Computed values

| formula | symmetry | theory | remark | top zone-centre optical mode [cm⁻¹] |
|---|---|---|---|---|
| AgCuF$_6$ | R$\bar{3}$ | HISS | without LO-TO splitting | 612 |
| Zr$_2$N | P$\bar{3}$m1 | HSE06 hybrid DFT | without LO-TO splitting | 511 |